According to r²SCAN, Zn4SnSiO8 (F-43m) (+1.2% shear strain between [110] and [001]) has an energy relative to the unstrained structure of 0.347 meV/atom and a σ_shear of 0.868 GPa.
At the PET-OMat-S (machine-learned potential) level, zinc-blende GaBi (uniaxial [001] strain of -1.6%) shows an energy relative to the unstrained structure of 0.716 meV/atom and a uniaxial normal stress (compression negative) of -0.479 GPa.
At the MACE-MPA-0 (machine-learned potential) level, MgCd3SSe3 (#160) (sheared by +3.6% between the [1-100] and [11-20] axes) shows an energy relative to the unstrained structure of 1.954 meV/atom and a σ_shear of 0.613 GPa.
At the CHGNet 0.3.0+D3(BJ) (machine-learned potential) level, SnSSe (#156) (-2.4% biaxial strain parallel to (0001)) shows an energy relative to the unstrained structure of 5.712 meV/atom and an average in-plane stress (σ_xx + σ_yy)/2 (tensile > 0) of -1.606 GPa.